Simulation summary

Crystal	System	Method	Remark	Nuclear quadrupole coupling constant C_Q of ¹⁷O [MHz]	Asymmetry η_Q of the quadrupole coupling tensor
non-crystalline InGaZnO4	O atom (bonded to 1 In, 2 Ga and 1 Zn; 3.33 Å from the defect) at an O vacancy with one H 3.5 Å away (charge -1; as H on metal; the missing O was bonded to 3 In and 1 Ga; the metals nearest to the vacant site are In at 1.6 Å, In at 1.8 Å, In at 2.2 Å, Zn at 3.5 Å and Ga at 3.6 Å)	r2SCAN	such values missed their lab check; a learned potential made the glass; metals trap two of the electrons, and in HSE06 such forms are almost never as stable as charge +1	3.48	0.54